According to scalar-relativistic LDA, a free pair of neutral aluminum and platinum atoms (lowest state found, E(AB) − E(A) − E(B)) (remark: not checked against measurements) has a potential energy of interaction with the atoms 0.6 Å apart of 807.9 eV, a potential energy of interaction with the atoms 0.7 Å apart of 475.4 eV and a potential energy of interaction with the atoms 0.8 Å apart of 290.9 eV.

At the r2SCAN with semicore states level, an O atom (bonded to 1 Ga and 3 Zn at 1.89 to 2.06 Å) in amorphous gallium zinc oxide with an atomic Ga:Zn ratio of 1:1 (undefected host, quenched structure no. 1) (remark: such values missed their lab check; a learned potential made the glass) shows an electric quadrupole coupling constant C_Q of the O-17 nucleus of 1.67 MHz.

At the DFT-r2SCAN level, an In atom (bonded to 7 O; 3.67 Å from the defect) at an O vacancy holding one H (charge -1; as H on metal; the missing O was bonded to 1 In, 1 Ga and 1 Zn; nearest metals Zn at 1.6 Å, In at 2.0 Å, Ga at 2.5 Å, Zn at 3.1 Å and Zn at 3.5 Å) in a-InGaZnO4 model prepared by cooling at 270 K/ps (remark: not checked against measurements; a learned potential made the glass; it may ionize in a larger cell; metals trap two of the electrons, and in HSE06 such forms are almost never as stable as charge +1; includes a lasting rearrangement of the glass; without the cell's charged background, about 0.2 eV higher per unit of positive charge; with the core hole its sign may differ) shows a ΔE_B(In 1s, initial state) with respect to the pristine-film In average of 0.02 eV and an initial-state In 1s core-level shift (CLS) from the same atom's binding energy in the pristine structure of 0.17 eV.

According to r2SCAN + a wind-force scattering model, the jump of one matrix silicon atom into an adjacent vacant silicon site in ScSi (scandium monosilicide) in #63 (3.67 Å hop along (0, 0, -1) in fractional coordinates) (remark: this method missed its lab check; not relaxed in its magnetic state; its sign is often wrong in transition metals) has a wind effective charge–resistivity product K for current along the hop direction (negative if the atom is pushed with the electrons) of -243 uOhm cm.